1. cubic diamond (carbon), substitutional K impurity (K_C): DD-RSH-CAM spectral width of the emission at room temperature (e⁻ capture, initial q = +1) 0.36 eV
2. initially clean GaN(101̄0) with 3.0 adsorbed HF molecules per nm², 0.99 nm² cell: r2SCAN+rVV10 q_H from Bader charge analysis, averaged over added H with 1 N in the first coordination shell 0.41 e, average H–N bond length of added H bonded to 1 N 1.023 Å
3. W(CO)6 adsorbed on bare MgO(100), coverage 0.71 per nm², intact: r2SCAN+rVV10 adsorbate charge state from Bader charge analysis (net charge, electron gain negative) -0.45 e, shift in the local vacuum level above the surface upon adsorption 1.07 eV
4. a-SiO₂ with a surface OH coverage of 4.1 per nm², reaction O-H* + HfCpCl3 → O-Hf(C5H5)Cl2* + HCl (HfCpCl3 = trichloro(cyclopentadienyl)hafnium) at a full inhibitor layer of (dimethylamino)trimethylsilane (bound by SiMe3(NMe2) + H* → SiC3H9* + C2H7N; 2.8 per nm²), less one molecule per cell,, 1.45 nm² cell, gas at 10 Pa: transition-state theory on HSE06-D3(BJ)//r2SCAN+rVV10 (remark: not checked against measurements; one patch of a glass that a learned potential made; the slab has a lower form; with estimated vibrations) Arrhenius activation energy of the reaction from the adsorbed state at 250 °C 0.71 eV, log10 of the first-order rate constant for reaction of the adsorbed species, in s⁻¹, at 250 °C 5.1, log k_b (base 10, backward reaction, s⁻¹) at 250 °C 9.8, Arrhenius activation energy for product desorption into the gas phase at 250 °C 0.15 eV, log10 k in s⁻¹ for the product desorption step at 250 °C 13.0, log10 γ (γ = reaction probability per collision) at 250 °C -5.3